Calculations on the (110) surface of MnCo4Ga5 (space group P4/mmm) (4.0 Å film) with HSE (remark: doubtful: it includes the strain energy of another functional's geometry) yield a surface energy of 0.80 J/m^2.

Calculations on a neutral Ti-on-Sn antisite defect in TiPt6Sn (space group P4/mmm, No. 123) (32-atom cell) with optPBE-vdW yield a density of states within about 0.4 eV of the Fermi energy of 0.529 states/eV per atom.

Calculations on Hg3STe2 (space group I-4m2, No. 119) with GGA-PBEsol yield a lowest optical phonon frequency at Γ (imaginary shown as negative) of 15.71 1/cm.

With GGA-PBEsol, we obtain for the Ru2AlSi (110) surface (space group P4/mmm, No. 123) (8.3 Å film) a surface energy of 2.39 J/m^2.

Calculations on V2OH4 (space group C2/m, No. 12) with PET-OMat-S (machine-learned potential) yield a Debye temperature derived from elastic moduli of 541.1 K.

Calculations on a neutral Al-on-Ir antisite defect (next to 4 Al and 8 Ir) in Ir6InAl (space group P4/mmm, No. 123) (32-atom cell, from the pure elements) with GGA-PBEsol yield a formation enthalpy of -1.27 eV.

Calculations on the Cd4S3Se (010) surface (space group C2/m, No. 12) (9.6 Å film) with DFT-LDA yield a computed band gap of 0.00 eV.

Calculations on Zn6InGa8 (space group R-3, No. 148) with GGA-PBEsol yield a density of states within about 0.4 eV of the Fermi energy of 0.339 states/eV per atom.

Calculations on the AgGa2Al3 (010) surface (space group C2/m, No. 12) (13.0 Å film) with mBEEF yield a density of states within about 0.2 eV of the Fermi energy of 0.341 states/eV per atom.

Calculations on the CaPdAgSi2 (100) surface (space group I-4m2, No. 119) (8.4 Å film) with r²SCAN (remark: doubtful) yield a density of states within about 0.2 eV of the Fermi energy of 0.466 states/eV per atom.

Calculations on CaAg3In (space group I4mm, No. 107) with GGA-PBEsol (remark: without LO-TO splitting) yield a highest-frequency Γ mode without LO–TO splitting of 176 1/cm.

With r²SCAN, we obtain for Ge incorporated on the Si sublattice in Ir2Si (space group Pnma, No. 62) (1 in 8) a density of states within about 0.4 eV of the Fermi energy of 0.455 states/eV per atom.

With r²SCAN+D3(BJ), we obtain for a sheet of MoSSe (space group R3m) (2 layers) (remark: doubtful) an E_vac − E_VBM of 4.76 eV.

With r²SCAN, we obtain for SnGeSi2O8 (space group P1, No. 1) an average nearest-neighbor distance around Sn (CN = 4) of 1.930 Å.

With r²SCAN+SOC, we obtain for Hf substituting for Zr in ZrRuNiIn (space group F-43m) (1 in 8) a substitutional energy of -0.06 eV.

With HSE, we obtain for the Pd3Au4Cu (010) surface (space group C2/m, No. 12) (6.0 Å film) a work function Φ of 5.32 eV.

With rVV10, we obtain for the SrAu2P (100) surface (space group I-4m2, No. 119) (8.7 Å film) a density of states within about 0.2 eV of the Fermi energy of 0.370 states/eV per atom.

Calculations on a (110) film of SrCaMgP2 (about 8 Å thick (on the ordered crystal's own axes)) with HSE yield a computed band gap of 1.44 eV.

With GGA-PBEsol, we obtain for a neutral O vacancy (site 2 of 3) in KAl2NbO6 (space group C2/c, No. 15) (40-atom cell) a computed largest energy gap near the Fermi level of 2.291 eV and a computed gap between the highest occupied and lowest unoccupied levels of 1.831 eV.

With MS-PBEl, we obtain for Mo incorporated on the Mg sublattice (site 2 of 2) in clinopyroxene MgGeO3 (25% Mo) (remark: doubtful: the moment doesn't fit the electron count, so bands are partly filled on this k-mesh) a net spin magnetisation per cell of 2.939 μ_B and a maximum atom-resolved spin moment of 2.482 μ_B.

With HSE, we obtain for P incorporated on the Te sublattice in a sheet of MoSeTe (1 in 12) a computed largest energy gap near the Fermi level of 0.845 eV, a computed gap between the highest occupied and lowest unoccupied levels of 0.709 eV, a net spin magnetisation per cell of 1 μ_B and a maximum atom-resolved spin moment of 0.212 μ_B.

With HSE, we obtain for ZrBi (space group P4/nmm, No. 129) a computed band gap of 0.00 eV.

Calculations on a neutral Zr vacancy (3-fold site) in Zr4InN2 (space group Cmcm, No. 63) (28-atom cell) with r²SCAN+SOC yield a density of states within about 0.4 eV of the Fermi energy of 0.384 states/eV per atom.

Calculations on InAl2B3N6 (space group Cm, No. 8) with MGGAC yield a computed largest energy gap near the Fermi level of 2.177 eV and a computed gap between the highest occupied and lowest unoccupied levels of 2.177 eV.

Calculations on Ti2NbZn3 (space group P4/mmm) with PET-MAD-S 1.6 (machine-learned potential) yield a mean atomic volume of 15.4 Å3/atom.

Calculations on the La2Sb (101) surface (space group P4/nmm, No. 129) (16.4 Å film) with MACE-MPA-0 (machine-learned potential) yield a surface energy of 0.79 J/m^2.

Calculations on Bi incorporated on the Ca sublattice in CaCoF5 (space group C2/c, No. 15) (1 in 4) with TM (remark: not the ground state) yield a net spin magnetisation per cell of 15 μ_B and a maximum atom-resolved spin moment of 3.094 μ_B.

With GGA-PBEsol, we obtain for neutral interstitial H in Ti2VO6 (space group P4_2/mnm, No. 136) (36-atom cell) a maximum host-atom displacement of 0.200 Å.

With DFT-LDA, we obtain for ScZrN2 (space group R-3m, No. 166) (remark: doubtful: it includes the strain energy of another functional's geometry) a ΔH_f of -2.37 eV atom⁻¹.

Calculations on Na3TaS4 (space group I-42m, No. 121) with HISS yield a CBM effective mass of 1.01 mₑ.

Calculations on Te substituting for S in wurtzite ZnS (space group P63mc) (5.56% Te) with HSE yield a lattice parameter a of 3.862 Å, a lattice parameter c of 6.326 Å, an average of the 4 shortest interatomic distances from the doping site of 2.575 Å and an atomic volume change ΔΩ/Ω_0 of 2.232 %.

With GGA-PBEsol, we obtain for the Pd8AuSn2 (001) surface (space group Immm, No. 71) (12.0 Å film) a work function Φ of 4.86 eV.